Relaxed structures from a DFT study of Si2Cl6 adsorbed on Ni/Si-terminated NiSi(111) precovered with 1.9 (EtCp) per nm²

They can include metastable forms and reference structures, such as a clean host or a free molecule. Learned potentials proposed many of the starting structures, and made any amorphous part.

A slab (C21Cl6H27Ni56Si66), relaxed in rev-vdW-DF2 with the first 68 atoms held:
176
Lattice="12.7812 0 0 -2.3901 12.0786 0 0 0 27.5" pbc="T T F"
Si 12.391 1.375 6
Si 5.402 4.395 6
Si 11.195 7.415 6
Si 4.207 10.434 6
Ni 7.761 0.351 6.214
Ni 0.773 3.371 6.214
Ni 6.566 6.391 6.214
Ni -0.422 9.41 6.214
Si 2.795 2.331 6.349
Si 8.588 5.351 6.349
Si 1.6 8.37 6.349
Si 7.393 11.39 6.349
Si 8.068 2.721 6.425
Si 1.08 5.741 6.425
Si 6.873 8.76 6.425
Si -0.115 11.78 6.425
Ni 10.09 1.681 6.56
Ni 3.102 4.701 6.56
Ni 8.895 7.721 6.56
Ni 1.907 10.74 6.56
Si 5.46 0.657 6.774
Si 11.253 3.677 6.774
Si 4.265 6.697 6.774
Si 10.058 9.716 6.774
Ni 4.741 2.824 7.511
Ni 10.534 5.844 7.511
Ni 3.546 8.863 7.511
Ni 9.339 11.883 7.511
Ni 1.213 1.257 7.78
Ni 7.007 4.277 7.78
Ni 0.018 7.296 7.78
Ni 5.811 10.316 7.78
Si 7.483 0.404 8.517
Si 0.494 3.424 8.517
Si 6.288 6.443 8.517
Si -0.701 9.463 8.517
Ni 8.646 2.4 8.731
Ni 1.658 5.42 8.731
Ni 7.451 8.439 8.731
Ni 0.463 11.459 8.731
Si 10.668 1.36 8.866
Si 3.16 1.75 8.942
Si 3.68 4.379 8.866
Si 8.953 4.77 8.942
Si 9.473 7.399 8.866
Si 1.965 7.789 8.942
Si 2.485 10.419 8.866
Si 7.758 10.809 8.942
Ni 5.182 0.71 9.077
Ni 10.975 3.73 9.077
Ni 3.987 6.749 9.077
Ni 9.78 9.769 9.077
Si 6.345 2.706 9.291
Si -0.643 5.725 9.291
Si 5.15 8.745 9.291
Si -1.838 11.765 9.291
Ni -0.167 1.853 10.028
Ni 5.627 4.873 10.028
Ni -1.362 7.892 10.028
Ni 4.432 10.912 10.028
Ni 9.087 0.286 10.296
Ni 2.099 3.305 10.296
Ni 7.892 6.325 10.296
Ni 0.903 9.345 10.296
Si 8.368 2.453 11.033
Si 1.38 5.472 11.033
Si 7.173 8.492 11.033
Si 0.185 11.512 11.033
Ni 2.547 7.479 11.243
Ni 8.33 10.49 11.247
Ni 3.744 1.445 11.273
Ni 9.535 4.473 11.268
Si 5.754 0.355 11.42
Si 11.516 3.372 11.429
Si 4.033 3.814 11.434
Si 4.541 6.411 11.428
Si 9.847 6.802 11.438
Si 10.325 9.417 11.419
Si 11.038 0.757 11.469
Si 2.858 9.821 11.495
Ni 6.051 2.729 11.566
Ni -0.911 5.736 11.573
Ni 4.884 8.768 11.598
Ni -2.102 11.77 11.569
Si 1.461 1.711 11.72
Si 0.284 7.747 11.725
Si 7.264 4.715 11.754
Si 6.041 10.79 11.76
Ni 7.688 0.889 12.54
Ni 0.632 3.898 12.595
Ni 6.453 6.887 12.595
Ni -0.546 9.931 12.588
Ni 2.934 5.35 12.832
Ni 8.721 8.31 12.812
Ni 1.755 11.401 12.829
Ni 9.953 2.299 12.854
Ni 4.455 3.393 13.64
Ni 10.353 6.383 13.647
Si 2.219 7.428 13.641
Ni 11.614 0.316 13.683
Si 3.326 1.349 13.656
Si 9.197 4.349 13.679
Ni 3.408 9.489 13.722
Si 7.996 10.334 13.653
Ni 1.045 1.663 13.858
Si 6.38 2.281 13.936
Ni 6.855 4.517 13.904
Ni -0.124 7.716 13.858
Ni 5.664 10.788 13.938
Si -0.268 5.515 13.993
Si 4.869 5.659 14.029
Si 5.602 8.571 14.001
Si 10.614 8.692 14.027
Si -1.381 11.54 14.024
Si 3.691 11.873 14.035
Si 9.403 0.488 14.128
Si 11.821 2.646 14.11
Si 8.101 6.587 14.24
Si 1.145 9.678 14.212
Si 2.25 3.66 14.262
C 0.063 4.718 15.727
C 5.909 7.697 15.698
C -1.039 10.676 15.73
C 4.999 6.447 15.811
C 10.794 9.449 15.824
C 11.939 3.471 15.89
C 7.341 7.149 15.95
C 0.387 10.095 15.949
C 1.501 4.178 15.986
H 3.996 6.684 16.202
H 10.929 3.716 16.259
H 9.814 9.691 16.268
H 2.159 4.938 16.441
H 1.807 7.484 16.442
H 8.003 7.903 16.408
H -0.186 5.469 16.5
H 5.655 8.421 16.495
H 1.047 10.789 16.491
H -1.265 11.401 16.529
C -1.168 8.438 16.573
C 5.809 5.519 16.672
C 0.14 8.786 16.659
H 11.832 0.659 16.758
C -0.047 2.582 16.815
C 7.095 5.926 16.794
C 1.242 2.983 16.859
H 9.009 5.001 16.888
Cl 8.38 1.848 16.951
H 11.199 7.5 16.95
H 5.401 4.605 17.111
Cl 4.535 1.155 17.312
C 1.247 7.978 17.265
H 2.033 2.491 17.426
C 12.105 1.423 17.518
H 2.766 9.534 17.461
C 8.19 5.286 17.581
H 11.139 1.758 17.936
H 0.814 7.166 17.873
H 7.821 4.356 18.035
Cl 5.656 10.774 18.035
C 2.242 8.798 18.09
H 1.142 0.449 18.26
H 9.171 7.132 18.252
Si 7.846 0.666 18.538
H 3.006 8.144 18.538
C 0.167 0.8 18.629
C 8.764 6.201 18.672
H 1.737 9.34 18.904
Si 5.624 1.202 19.048
H 10.041 12.017 19.075
H 9.576 5.694 19.214
H 0.363 1.532 19.428
H 7.985 6.475 19.4
Cl 5.57 3.105 19.816
Cl 9.049 1.089 20.146
Cl 2.445 11.978 20.417

A slab (C21Cl6H27Ni56Si66), relaxed in rev-vdW-DF2 with the first 68 atoms held:
176
Lattice="12.7812 0 0 -2.3901 12.0786 0 0 0 27.5" pbc="T T F"
Si 12.391 1.375 6
Si 5.402 4.395 6
Si 11.195 7.415 6
Si 4.207 10.434 6
Ni 7.761 0.351 6.214
Ni 0.773 3.371 6.214
Ni 6.566 6.391 6.214
Ni -0.422 9.41 6.214
Si 2.795 2.331 6.349
Si 8.588 5.351 6.349
Si 1.6 8.37 6.349
Si 7.393 11.39 6.349
Si 8.068 2.721 6.425
Si 1.08 5.741 6.425
Si 6.873 8.76 6.425
Si -0.115 11.78 6.425
Ni 10.09 1.681 6.56
Ni 3.102 4.701 6.56
Ni 8.895 7.721 6.56
Ni 1.907 10.74 6.56
Si 5.46 0.657 6.774
Si 11.253 3.677 6.774
Si 4.265 6.697 6.774
Si 10.058 9.716 6.774
Ni 4.741 2.824 7.511
Ni 10.534 5.844 7.511
Ni 3.546 8.863 7.511
Ni 9.339 11.883 7.511
Ni 1.213 1.257 7.78
Ni 7.007 4.277 7.78
Ni 0.018 7.296 7.78
Ni 5.811 10.316 7.78
Si 7.483 0.404 8.517
Si 0.494 3.424 8.517
Si 6.288 6.443 8.517
Si -0.701 9.463 8.517
Ni 8.646 2.4 8.731
Ni 1.658 5.42 8.731
Ni 7.451 8.439 8.731
Ni 0.463 11.459 8.731
Si 10.668 1.36 8.866
Si 3.16 1.75 8.942
Si 3.68 4.379 8.866
Si 8.953 4.77 8.942
Si 9.473 7.399 8.866
Si 1.965 7.789 8.942
Si 2.485 10.419 8.866
Si 7.758 10.809 8.942
Ni 5.182 0.71 9.077
Ni 10.975 3.73 9.077
Ni 3.987 6.749 9.077
Ni 9.78 9.769 9.077
Si 6.345 2.706 9.291
Si -0.643 5.725 9.291
Si 5.15 8.745 9.291
Si -1.838 11.765 9.291
Ni -0.167 1.853 10.028
Ni 5.627 4.873 10.028
Ni -1.362 7.892 10.028
Ni 4.432 10.912 10.028
Ni 9.087 0.286 10.296
Ni 2.099 3.305 10.296
Ni 7.892 6.325 10.296
Ni 0.903 9.345 10.296
Si 8.368 2.453 11.033
Si 1.38 5.472 11.033
Si 7.173 8.492 11.033
Si 0.185 11.512 11.033
Ni 3.735 1.425 11.238
Ni 8.342 10.504 11.243
Ni 9.534 4.467 11.274
Ni 2.544 7.494 11.261
Si 5.735 0.361 11.417
Si 11.548 3.378 11.412
Si 4.528 6.399 11.415
Si 9.832 6.838 11.418
Si 10.348 9.449 11.408
Si 2.86 9.824 11.444
Si 11.046 0.761 11.503
Si 4.045 3.769 11.466
Ni 6.08 2.71 11.563
Ni -0.936 5.745 11.557
Ni 4.886 8.76 11.573
Ni -2.095 11.797 11.603
Si 7.248 4.732 11.742
Si 6.077 10.771 11.729
Si 1.449 1.737 11.775
Si 0.271 7.737 11.776
Ni 0.706 3.902 12.538
Ni 7.639 0.881 12.598
Ni 6.427 6.923 12.604
Ni -0.531 9.923 12.612
Ni 9.946 2.344 12.826
Ni 2.948 5.303 12.839
Ni 8.732 8.387 12.799
Ni 1.746 11.356 12.812
Si 3.412 1.313 13.645
Ni 10.277 6.421 13.614
Si 8.021 10.459 13.644
Ni 11.603 0.43 13.739
Ni 4.62 3.359 13.675
Si 9.147 4.38 13.653
Si 2.224 7.375 13.662
Ni 3.395 9.408 13.653
Ni 6.864 4.701 13.903
Si -0.561 5.323 13.921
Ni -0.119 7.569 13.946
Ni 5.682 10.741 13.866
Ni 1.082 1.73 13.957
Si 6.778 2.489 14.026
Si 11.886 2.817 14.015
Si 4.83 5.696 14.022
Si 5.547 8.54 14.028
Si 10.656 8.706 13.979
Si 3.638 11.719 14.041
Si -1.366 11.588 14.064
Si 9.33 0.637 14.221
Si 2.4 3.544 14.231
Si 8.087 6.723 14.226
Si 1.154 9.638 14.219
C 7.134 1.641 15.741
C 5.899 7.691 15.747
C -1.038 10.649 15.745
C 6.205 0.4 15.84
C 5.015 6.416 15.821
C 10.814 9.405 15.786
C 8.57 1.079 15.957
C 7.352 7.177 15.966
C 0.396 10.074 15.953
H 9.833 9.608 16.245
H 5.221 0.629 16.282
H 4.032 6.59 16.284
H 7.597 10.525 16.449
H 9.228 1.789 16.483
H 6.898 2.363 16.544
C 5.889 5.422 16.534
H 2.106 7.859 16.547
H 7.991 7.902 16.495
C -1.137 8.36 16.479
H 1.054 10.756 16.516
H 5.63 8.402 16.551
C 0.164 8.733 16.607
H -1.286 11.339 16.572
C 4.648 11.485 16.597
H 9.142 5.041 16.664
C 7.168 5.854 16.666
C 5.952 11.851 16.68
H 11.244 7.4 16.813
H 5.524 4.455 16.883
H 4.247 10.542 16.978
C 1.264 7.96 17.261
C 7.072 11.052 17.275
H 11.011 0.511 17.371
Cl 11.898 4.183 17.369
C 8.29 5.158 17.363
H 0.915 6.939 17.483
H 7.974 4.142 17.654
H 6.65 10.263 17.921
Cl 2.087 1.502 18.028
C 8.103 11.884 18.041
H 9.172 6.917 18.333
H 2.187 9.637 18.328
Cl 3.132 4.656 18.437
C 1.788 8.633 18.538
H 8.869 11.235 18.493
C 8.766 5.93 18.603
H 10.019 0.386 18.846
H 2.596 8.035 18.985
H 9.557 5.378 19.128
Si 1.968 3.161 19.221
Si -0.223 3.973 19.298
H 7.935 6.087 19.307
H 0.987 8.739 19.284
Cl -0.213 5.802 20.23
Cl 11.329 2.702 20.334
Cl 2.619 2.706 21.11

A slab (C21Cl6H27Ni56Si66), relaxed in rev-vdW-DF2 with the first 68 atoms held:
176
Lattice="12.7812 0 0 -2.3901 12.0786 0 0 0 27.5" pbc="T T F"
Si 12.391 1.375 6
Si 5.402 4.395 6
Si 11.195 7.415 6
Si 4.207 10.434 6
Ni 7.761 0.351 6.214
Ni 0.773 3.371 6.214
Ni 6.566 6.391 6.214
Ni -0.422 9.41 6.214
Si 2.795 2.331 6.349
Si 8.588 5.351 6.349
Si 1.6 8.37 6.349
Si 7.393 11.39 6.349
Si 8.068 2.721 6.425
Si 1.08 5.741 6.425
Si 6.873 8.76 6.425
Si -0.115 11.78 6.425
Ni 10.09 1.681 6.56
Ni 3.102 4.701 6.56
Ni 8.895 7.721 6.56
Ni 1.907 10.74 6.56
Si 5.46 0.657 6.774
Si 11.253 3.677 6.774
Si 4.265 6.697 6.774
Si 10.058 9.716 6.774
Ni 4.741 2.824 7.511
Ni 10.534 5.844 7.511
Ni 3.546 8.863 7.511
Ni 9.339 11.883 7.511
Ni 1.213 1.257 7.78
Ni 7.007 4.277 7.78
Ni 0.018 7.296 7.78
Ni 5.811 10.316 7.78
Si 7.483 0.404 8.517
Si 0.494 3.424 8.517
Si 6.288 6.443 8.517
Si -0.701 9.463 8.517
Ni 8.646 2.4 8.731
Ni 1.658 5.42 8.731
Ni 7.451 8.439 8.731
Ni 0.463 11.459 8.731
Si 10.668 1.36 8.866
Si 3.16 1.75 8.942
Si 3.68 4.379 8.866
Si 8.953 4.77 8.942
Si 9.473 7.399 8.866
Si 1.965 7.789 8.942
Si 2.485 10.419 8.866
Si 7.758 10.809 8.942
Ni 5.182 0.71 9.077
Ni 10.975 3.73 9.077
Ni 3.987 6.749 9.077
Ni 9.78 9.769 9.077
Si 6.345 2.706 9.291
Si -0.643 5.725 9.291
Si 5.15 8.745 9.291
Si -1.838 11.765 9.291
Ni -0.167 1.853 10.028
Ni 5.627 4.873 10.028
Ni -1.362 7.892 10.028
Ni 4.432 10.912 10.028
Ni 9.087 0.286 10.296
Ni 2.099 3.305 10.296
Ni 7.892 6.325 10.296
Ni 0.903 9.345 10.296
Si 8.368 2.453 11.033
Si 1.38 5.472 11.033
Si 7.173 8.492 11.033
Si 0.185 11.512 11.033
Ni 9.537 4.464 11.244
Ni 2.54 7.467 11.237
Ni 3.735 1.455 11.264
Ni 8.343 10.505 11.274
Si 5.72 0.358 11.42
Si 11.027 0.797 11.414
Si 11.541 3.409 11.406
Si 4.057 3.785 11.436
Si 4.545 6.408 11.408
Si 10.352 9.412 11.418
Si 9.85 6.799 11.506
Si 2.85 9.811 11.472
Ni 6.082 2.718 11.572
Ni -0.901 5.758 11.604
Ni 4.887 8.755 11.567
Ni -2.133 11.779 11.552
Si 7.271 4.731 11.729
Si 6.059 10.77 11.727
Si 1.462 1.695 11.805
Si 0.253 7.777 11.773
Ni -0.492 9.944 12.539
Ni 7.619 0.88 12.6
Ni 0.666 3.883 12.608
Ni 6.446 6.919 12.6
Ni 9.918 2.334 12.802
Ni 2.947 5.329 12.792
Ni 8.752 8.381 12.833
Ni 1.757 11.349 12.847
Ni 11.466 0.377 13.606
Ni 4.596 3.372 13.644
Si 9.217 4.413 13.646
Si 2.215 7.35 13.644
Si 3.425 1.345 13.659
Ni 10.408 6.466 13.743
Ni 3.423 9.393 13.682
Si 7.939 10.412 13.653
Ni 6.877 4.696 13.865
Ni 5.654 10.726 13.872
Si -1.757 11.369 13.914
Ni 1.087 1.548 14.003
Si 6.747 2.493 14.026
Si 11.847 2.668 13.954
Si 4.836 5.683 14.032
Ni -0.117 7.766 13.954
Si 5.582 8.521 14.038
Si 10.69 8.861 14.033
Si -0.178 5.545 14.065
Si 3.634 11.725 14.06
Si 9.269 0.653 14.227
Si 2.366 3.632 14.201
Si 8.135 6.668 14.224
Si 1.201 9.58 14.212
C 0.167 4.596 15.738
C 5.941 7.665 15.749
C 7.097 1.655 15.751
C 12.045 3.33 15.76
C 5.004 6.429 15.836
C 6.198 0.395 15.86
C 1.613 4.054 15.933
C 8.542 1.118 15.969
C 7.373 7.092 15.963
H 5.206 0.598 16.292
H 11.085 3.486 16.279
H 4.02 6.658 16.274
C 0.142 2.256 16.354
H 8.751 4.415 16.437
H 9.194 1.851 16.472
H 6.847 2.381 16.547
C 1.432 2.676 16.513
H 2.26 4.72 16.527
H 8.033 7.792 16.502
H -0.137 12.019 16.465
H 3.487 2.146 16.568
H -0.094 5.278 16.567
C 5.828 5.425 16.587
H 5.706 8.385 16.555
H 7.825 10.907 16.591
C 4.655 11.508 16.636
H -0.241 1.283 16.665
C 7.135 5.779 16.673
C 5.947 11.906 16.724
H 5.418 4.483 16.962
H 4.27 10.566 17.032
C 2.575 1.971 17.173
C 8.244 4.959 17.263
H 9.84 6.444 17.33
C 2.379 0.48 17.419
C 7.08 11.172 17.371
Cl 2.117 8.553 17.646
H 6.71 10.22 17.788
H 3.247 0.051 17.941
H 7.81 4.184 17.917
Cl -1.75 9.239 17.866
H 1.49 0.287 18.036
C 9.301 5.771 18.014
H 10.596 0.841 18.065
H 2.77 2.497 18.13
H 10.044 5.105 18.479
C 7.79 11.982 18.465
H 8.849 6.383 18.809
H 8.622 11.405 18.895
Cl 0.916 5.833 19.18
H 9.485 0.163 19.277
Si 1.226 7.856 19.354
Si -0.838 8.935 19.675
Cl -0.525 10.734 20.609
Cl 10.758 7.775 20.879
Cl 2.438 8.206 20.97

A slab (C21Cl6H27Ni56Si66), relaxed in rev-vdW-DF2 with the first 68 atoms held:
176
Lattice="12.7812 0 0 -2.3901 12.0786 0 0 0 27.5" pbc="T T F"
Si 12.391 1.375 6
Si 5.402 4.395 6
Si 11.195 7.415 6
Si 4.207 10.434 6
Ni 7.761 0.351 6.214
Ni 0.773 3.371 6.214
Ni 6.566 6.391 6.214
Ni -0.422 9.41 6.214
Si 2.795 2.331 6.349
Si 8.588 5.351 6.349
Si 1.6 8.37 6.349
Si 7.393 11.39 6.349
Si 8.068 2.721 6.425
Si 1.08 5.741 6.425
Si 6.873 8.76 6.425
Si -0.115 11.78 6.425
Ni 10.09 1.681 6.56
Ni 3.102 4.701 6.56
Ni 8.895 7.721 6.56
Ni 1.907 10.74 6.56
Si 5.46 0.657 6.774
Si 11.253 3.677 6.774
Si 4.265 6.697 6.774
Si 10.058 9.716 6.774
Ni 4.741 2.824 7.511
Ni 10.534 5.844 7.511
Ni 3.546 8.863 7.511
Ni 9.339 11.883 7.511
Ni 1.213 1.257 7.78
Ni 7.007 4.277 7.78
Ni 0.018 7.296 7.78
Ni 5.811 10.316 7.78
Si 7.483 0.404 8.517
Si 0.494 3.424 8.517
Si 6.288 6.443 8.517
Si -0.701 9.463 8.517
Ni 8.646 2.4 8.731
Ni 1.658 5.42 8.731
Ni 7.451 8.439 8.731
Ni 0.463 11.459 8.731
Si 10.668 1.36 8.866
Si 3.16 1.75 8.942
Si 3.68 4.379 8.866
Si 8.953 4.77 8.942
Si 9.473 7.399 8.866
Si 1.965 7.789 8.942
Si 2.485 10.419 8.866
Si 7.758 10.809 8.942
Ni 5.182 0.71 9.077
Ni 10.975 3.73 9.077
Ni 3.987 6.749 9.077
Ni 9.78 9.769 9.077
Si 6.345 2.706 9.291
Si -0.643 5.725 9.291
Si 5.15 8.745 9.291
Si -1.838 11.765 9.291
Ni -0.167 1.853 10.028
Ni 5.627 4.873 10.028
Ni -1.362 7.892 10.028
Ni 4.432 10.912 10.028
Ni 9.087 0.286 10.296
Ni 2.099 3.305 10.296
Ni 7.892 6.325 10.296
Ni 0.903 9.345 10.296
Si 8.368 2.453 11.033
Si 1.38 5.472 11.033
Si 7.173 8.492 11.033
Si 0.185 11.512 11.033
Ni 2.547 7.479 11.243
Ni 8.33 10.489 11.247
Ni 3.744 1.445 11.273
Ni 9.535 4.473 11.268
Si 5.754 0.355 11.42
Si 11.516 3.372 11.429
Si 4.033 3.815 11.435
Si 4.541 6.411 11.428
Si 9.847 6.802 11.439
Si 10.324 9.417 11.42
Si 11.038 0.757 11.469
Si 2.858 9.821 11.494
Ni 6.05 2.729 11.565
Ni -0.911 5.736 11.573
Ni 4.884 8.768 11.598
Ni -2.102 11.77 11.569
Si 1.461 1.711 11.72
Si 0.284 7.747 11.725
Si 7.264 4.715 11.754
Si 6.041 10.79 11.76
Ni 7.688 0.889 12.54
Ni 0.631 3.898 12.595
Ni 6.453 6.887 12.595
Ni -0.546 9.93 12.588
Ni 2.934 5.35 12.832
Ni 8.721 8.31 12.813
Ni 1.755 11.401 12.829
Ni 9.952 2.299 12.854
Ni 4.455 3.393 13.64
Ni 10.353 6.383 13.648
Si 2.219 7.428 13.642
Ni 11.614 0.316 13.682
Si 3.326 1.349 13.655
Si 9.197 4.349 13.679
Ni 3.408 9.49 13.721
Si 7.996 10.334 13.654
Ni 1.045 1.663 13.857
Si 6.38 2.281 13.935
Ni 6.855 4.517 13.904
Ni -0.124 7.716 13.857
Ni 5.664 10.788 13.938
Si -0.268 5.515 13.994
Si 4.87 5.658 14.03
Si 5.602 8.571 14.001
Si 10.614 8.691 14.028
Si -1.381 11.54 14.024
Si 3.691 11.873 14.035
Si 9.403 0.489 14.128
Si 11.821 2.647 14.109
Si 8.101 6.587 14.241
Si 1.145 9.678 14.211
Si 2.25 3.66 14.262
C 0.062 4.716 15.728
C 5.908 7.699 15.698
C -1.038 10.677 15.729
C 4.998 6.449 15.812
C 10.795 9.45 15.825
C 11.938 3.47 15.889
C 0.388 10.095 15.948
C 1.5 4.175 15.986
C 7.34 7.152 15.951
H 3.995 6.685 16.201
H 10.928 3.715 16.257
H 9.815 9.692 16.27
H 2.158 4.934 16.444
H 1.782 7.454 16.437
H 8.002 7.906 16.407
H -0.186 5.467 16.501
H 5.653 8.424 16.494
H 1.048 10.789 16.489
H -1.263 11.402 16.529
C -1.167 8.44 16.575
H 11.833 0.654 16.748
C 5.808 5.522 16.675
C 0.141 8.787 16.659
C -0.05 2.579 16.813
C 7.093 5.93 16.798
Cl 8.366 1.864 16.941
C 1.24 2.979 16.858
H 9.009 5.009 16.901
H 11.2 7.501 16.953
H 5.4 4.609 17.116
Cl 4.526 1.151 17.3
C 1.249 7.976 17.26
H 2.031 2.485 17.424
H 2.798 9.51 17.383
C 12.102 1.417 17.511
C 8.188 5.295 17.59
H 11.133 1.749 17.926
H 0.819 7.185 17.896
H 7.819 4.367 18.048
C 2.277 8.798 18.043
Cl 5.665 10.79 18.032
H 1.138 0.446 18.259
H 9.166 7.145 18.256
Si 7.838 0.683 18.531
H 3.039 8.143 18.49
C 0.16 0.794 18.624
C 8.756 6.216 18.68
H 1.8 9.37 18.853
Si 5.612 1.202 19.038
H 10.034 12.007 19.065
H 9.566 5.712 19.228
H 0.349 1.524 19.426
H 7.974 6.493 19.402
Cl 5.539 3.101 19.812
Cl 9.036 1.119 20.139
Cl 2.44 11.966 20.4
